Computed values

We ran DFT (PBEsol) on Pb3Ge4S3Se4 in R3m, No. 160 and found that its formation energy per atom is -0.35 eV atom⁻¹.